DFT results

r2SCAN+rVV10 predicts that MoO2Cl2 adsorbed on hydroxylated wurtzite ZnO(0001), with 5.6 bridging OH per nm² (coverage 0.92 per nm², intact) (remark: partly dissociated, with a bond stretched by over 18%; the slab has an unscreened polarization field; a bond of the surface opens) has a net Bader charge on the adsorbate of -0.45 e and a vacuum level shift on adsorption of 1.92 eV.
rev-vdW-DF2 gives atomic Cu adsorbed on Al-terminated θ-CuAl2(001) precovered with 2.7 Al per nm² (simulation cell of 1.46 nm² in the surface plane) a net Bader charge on the adsorbate of -1.38 e, a work function change on adsorption of -0.03 eV and a highest harmonic wavenumber of the adsorbate of 173 cm-1.
rev-vdW-DF2 gives the CH3N(C)CHC adsorbate on Ni(111) a net Bader charge on the adsorbate of -0.65 e, a work function change on adsorption (one adsorbate per 0.85 nm²) of -1.28 eV and a highest harmonic wavenumber of the adsorbate of 3073 cm-1.
rev-vdW-DF2 gives the CH3C(CH2)(CH3)NH2 adsorbate on Ru(0001) a net Bader charge on the adsorbate of -0.16 e, a work function change on adsorption (one adsorbate per 1.02 nm²) of -1.23 eV and a highest harmonic wavenumber of the adsorbate of 3376 cm-1.